DFT results

The reaction O-H* + MoOCl4 → O-MoOCl3* + HCl at a full inhibitor layer of bis(dimethylamino)dimethylsilane (bound by SiMe2(NMe2)2 + H* → SiC4H12N* + C2H7N; 2.1 per nm²) on amorphous SiO₂ surface bearing 4.1 OH groups per nm² (1.45 nm² of surface per supercell) was studied in rev-vdW-DF2//r²SCAN+rVV10 (remark: not checked against measurements; one patch of a glass that a learned potential made; the slab has a lower form), where its transition-state energy relative to the separated reactants equals 0.56 eV, its ΔE_TS = E_TS(with inhibitor) − E_TS(without inhibitor), best site on each surface equals 0.84 eV, its ΔE_rxn (separated reactants → adsorbed products) equals 0.41 eV and its reaction energy between isolated reactants and isolated products equals 0.21 eV. The reaction [C4H9S]* + Hf(NMe2)4 → NMe2* + [C4H9S]Hf(NMe2)3 (Hf(NMe2)4 = tetrakis(dimethylamido)hafnium) at a full inhibitor layer of butanethiol (bound by BuSH → C4H9S* + ½ H2; 6.1 per nm²) on bare (111) face of copper (1.48 nm² of surface per supercell) was studied in optB88-vdW//r²SCAN+rVV10 (remark: not checked against measurements; a surface atom is drawn up, over an unknown barrier; an inhibitor lifts off the surface, over an unknown barrier; includes a rearrangement of the surface; the top may be a constrained point on the way into the layer), where its transition-state energy relative to the separated reactants equals 1.99 eV.